Task: estimate the DFT-HSE06 result for the oxygen-vacancy–hydrogen complex near the interface of o-HfO₂(100) grown on a-SiO₂ (0.3 Å into the orthorhombic HfO2 from interface 1) (remark: one site in one model; a metastable level; the passivant doesn't stay bonded at the defect; includes a wider rearrangement of the stack; its depth differs with its charge; this method missed its lab check).
Answer: Et − EV (0/-1, o-HfO₂) 3.49 eV